DFT results

bare TiN(100) surface, surface Ti atom (bonded to 5 N, and to Cl and Ti of the adsorbate; level with the adsorbate-free surface's top heavy atom) beside the adsorbed product of the step TiCl4 → TiCl3* + Cl*, adsorbate coverage of 0.86 per nm² by RPBE ΔSCF on r2SCAN+rVV10 geometries (remark: its lab check passed, but had no case like this; not fully relaxed in its magnetic state; the product may have lower forms) => Ti 2p3/2 CLS relative to the substrate component -0.08 eV
hydroxylated anatase TiO2(001) surface (4.7 terminal OH/nm²), surface Ti atom (bonded to 5 O, and to N of the adsorbate; 1.6 Å below the adsorbate-free surface's top heavy atom) beside intact adsorbed benzotriazole, adsorbate coverage of 0.78 per nm² by HSE06 ΔSCF on r2SCAN+rVV10 geometries (remark: its lab check passed, but had no case like this; the real surface's full reconstruction is left out; less sure for a transition metal in a compound) => Ti 2p3/2 CLS relative to the substrate component -0.07 eV